DFT results

## WMoSe2Te2 in P3m1
SevenNet-l3i5 (machine-learned potential) results
remark: doubtful: it includes the strain energy of another functional's geometry
formation energy: -0.38 eV atom⁻¹